Simulation summary

With DFT (PBEsol), we obtain for In2BiS4 (Imma) ([010] axis strained uniaxially by +4.5%) (remark: doubtful: the average over energy may be far from the value at the Fermi level itself, and can even change the other way) a density of states within about 0.4 eV of the Fermi level of 0.260 states/eV per atom. With DFT-LDA, we obtain for MnPd5As (P4/mmm) (120° spin-spiral state) a density of states within about 0.4 eV of the Fermi level of 0.439 states/eV per atom and a largest spin moment on one atom of 3.994 μB. Calculations on Fe3Co4Ni5 (P4/mmm) with DFT (PBEsol) yield a density of states within about 0.4 eV of the Fermi level of 0.953 states/eV per atom, a spin polarisation near the Fermi level of -41.06 % and a largest spin moment on one atom of 2.787 μB. With r²SCAN+D3(BJ), we obtain for C2H4Sb4 (P21/c) ((010) plane strained biaxially by -2%) a density of states within about 0.4 eV of the Fermi level of 0.140 states/eV per atom, an energy relative to the unstrained cell of 2.830 meV/atom and a mean in-plane stress, positive in tension of -1.318 GPa. Calculations on ScAu6Zn (Cm) with hybrid DFT (HSE06) yield a density of states within about 0.4 eV of the Fermi level of 0.353 states/eV per atom. With DFT-LDA, we obtain for Cu2ZnO4 (Fd-3m) a density of states within about 0.4 eV of the Fermi level of 0.959 states/eV per atom and a largest spin moment on one atom of 0.000 μB. Calculations on TaSn3S2Se6 (P3m1) with mBEEF yield a density of states within about 0.4 eV of the Fermi level of 0.199 states/eV per atom. Calculations on Rh6PdCu (C2/m) (C2/m ordering, 83% unlike pairs) with DFT (r2SCAN) yield a density of states within about 0.4 eV of the Fermi level of 1.290 states/eV per atom and an energy relative to the C2/m order with 50% unlike pairs of -2.295 meV/atom. With DFT (r2SCAN), we obtain for Mo6Al7 (R-3m) ([0001] axis strained uniaxially by +2%) a density of states within about 0.4 eV of the Fermi level of 0.550 states/eV per atom, an energy relative to the unstrained cell of 5.977 meV/atom and a uniaxial stress, positive in tension of 6.485 GPa. With DFT (r2SCAN), we obtain for Zr8Au2GaPd (P422) (on the lattice of Zr8Cu2GaPd) a density of states within about 0.4 eV of the Fermi level of 1.072 states/eV per atom. With DFT-LDA, we obtain for ordered MoReS2.5Te0.5Se (Pm) ([100] axis strained uniaxially by +1.5%) a density of states within about 0.4 eV of the Fermi level of 0.441 states/eV per atom. Calculations on Mo2As2P (Amm2) with HISS yield a density of states within about 0.4 eV of the Fermi level of 0.203 states/eV per atom.